Calculated properties

Compound & Symmetry & Case & Method & Remark & Result \\
\hline
GeSSe & P3m1 & - & PBE+D3(BJ) & - & second-order elastic constant C44 10.95 GPa \\
Mn2SSe & C2/m & uniaxial [001] strain of +1.6% & mBJ & doubtful & electron effective mass 1.60 mₑ \\
Nb4SiCN2 & C2/m & - & PBE & - & DOS within ~0.2 eV of EF 0.382 states/eV per atom \\
As2S3 & - & free-standing 2D crystal & PBEsol & - & ionisation energy 5.60 eV \\